First-principles data

| Compound | Space group | Case | Method | Remark | Mean outward relaxation of the nearest neighbours around the defect [Å] | Maximum change in position of a host atom [Å] |
|---|---|---|---|---|---|---|
| Ti2BSn | P6_3/mmc, hexagonal | neutral B vacancy defect (VB), 32 atoms/cell | GGA-PBEsol | - | 0.037 | 0.045 |
| TaMoCN | P-6m2 | neutral C vacancy, 32-atom cell | r2SCAN meta-GGA | - | 0.076 | 0.143 |
| GeSi5N8 | I-4 | neutral N vacancy (next to 3 Si), 28-atom cell | GGA-PBEsol | - | -0.059 | 0.188 |
| TiSn3S5Se3 | P3m1, trigonal | neutral S-on-Sn antisite defect (SSn) (site 1 of 3), 36 atoms/cell | PBE+D3(BJ) | - | -0.095 | 0.121 |
| cubic perovskite strontium chromite | - | neutral Sr vacancy defect (VSr), 40 atoms/cell | GGA-PBE | - | 0.011 | 0.086 |
| WMoS3Se | P3m1, trigonal | neutral S-on-Mo antisite defect (SMo) (next to 6 S), 36 atoms/cell | PBE+D3(BJ) | - | 0.056 | 0.098 |
| Ga5Al3As8 | P3m1, trigonal | neutral As-on-Ga antisite defect (AsGa) (site 2 of 5), 48 atoms/cell | r2SCAN meta-GGA | - | 0.144 | 0.202 |
| KSnAs | P63mc | neutral K vacancy, 24-atom cell | r2SCAN meta-GGA | - | -0.001 | 0.057 |
| WMo2VS8 | Imm2 | neutral S vacancy (site 2 of 4), 24-atom cell | PBE+D3(BJ) | - | 0.070 | 0.163 |
| InGaAlAs3 | Imm2, orthorhombic | neutral As vacancy defect (VAs) (next to 2 Al and 2 In), 30 atoms/cell | GGA-PBEsol | - | -0.276 | 0.571 |
| SnGe7Si4 | P3m1, trigonal | neutral Si vacancy defect (VSi) (site 3 of 4), 48 atoms/cell | GGA-PBEsol | - | -0.496 | 1.897 |
| alpha-cristobalite silicon(IV) oxide | - | neutral O vacancy defect (VO), 24 atoms/cell | GGA-PBE | - | -0.300 | 0.930 |
| MgZn4Te5 | Cm, monoclinic | neutral Zn vacancy defect (VZn) (site 1 of 4), 30 atoms/cell | GGA-PBEsol | - | -0.173 | 0.222 |
| zinc tin nitride (ZnSnN2) | R3m, rhombohedral | neutral Zn vacancy defect (VZn), 28 atoms/cell | r2SCAN meta-GGA | - | 0.183 | 0.225 |
| SnSiGe2S4Se4 | Pm | neutral Sn-on-S antisite (next to 2 Ge and 1 Si), 24-atom cell | r²SCAN+D3(BJ) | - | 0.067 | 0.391 |
| Ge3Si3C2 | P3m1, trigonal | neutral C vacancy defect (VC) (next to 1 Ge and 3 Si), 32 atoms/cell | GGA-PBEsol | - | -0.273 | 1.464 |
| GaAl2As3 | P3m1 | neutral As vacancy (next to 3 Al and 1 Ga), 24-atom cell | r2SCAN meta-GGA | - | -0.159 | 0.568 |
| Mo3ReS8 | Pmm2, orthorhombic | neutral S vacancy defect (VS) (site 2 of 4), 24 atoms/cell | PBE+D3(BJ) | - | -0.048 | 0.149 |
| Sr2CuO3 | Immm | neutral Sr-on-Cu antisite, 30-atom cell | GGA-PBE | - | 0.195 | 0.254 |
| Ga5PAs4 | Cm, monoclinic | neutral As vacancy defect (VAs) (site 4 of 4), 30 atoms/cell | GGA-PBE | - | -0.261 | 0.432 |
| Ga6P5As | P3m1, trigonal | neutral P vacancy defect (VP) (site 2 of 5), 36 atoms/cell | GGA-PBE | - | -0.189 | 0.248 |
| IrPt | R-3m, rhombohedral | neutral Ir vacancy defect (VIr), 32 atoms/cell | r2SCAN meta-GGA | - | -0.022 | 0.089 |
| GeSi2N4 | Pm, monoclinic | neutral Si vacancy defect (VSi) (site 1 of 4), 28 atoms/cell | GGA-PBEsol | - | 0.127 | 0.198 |
| TiPBr | P3m1, trigonal | neutral Ti-on-P antisite defect (TiP), 27 atoms/cell | PBE+D3(BJ) | - | 0.181 | 0.218 |
| Ti3Nb3Al2C4 | P-3m1 | neutral C vacancy (next to 6 Nb), 48-atom cell | GGA-PBE | - | 0.022 | 0.048 |
| GaAlAs2 | P3m1, trigonal | neutral Al-on-As antisite defect (AlAs) (next to 3 Al and 1 Ga), biaxially strained by -0.8% in the (0001) plane, cell of 36 atoms | GGA-PBEsol | - | 0.068 | 0.124 |
| WMo2Ge6 | C222 | neutral W vacancy, 36-atom cell | GGA-PBE | - | -0.064 | 0.118 |
| SnSi7 | P-43m | neutral Si-on-Sn antisite, 32-atom cell | GGA-PBE | - | -0.171 | 0.171 |
| SiGe | Ama2, orthorhombic | neutral Ge vacancy defect (VGe) (next to 1 Ge and 3 Si), 32 atoms/cell | r2SCAN meta-GGA | doubtful: a label or description may not fit the structure that was computed | -0.599 | 2.237 |
| thorium titanate (ThTi2O6) | C2/c, monoclinic | neutral Th-on-Ti antisite defect (ThTi), 36 atoms/cell | r2SCAN meta-GGA | - | 0.208 | 0.541 |
| TaWMo2P4 | Amm2, orthorhombic | neutral W-on-Mo antisite defect (WMo) (site 1 of 2), 24 atoms/cell | GGA-PBEsol | - | 0.003 | 0.005 |
| RuIr | P4/mmm, tetragonal | neutral Ru-on-Ir antisite defect (RuIr), 32 atoms/cell | GGA-PBE | - | -0.009 | 0.010 |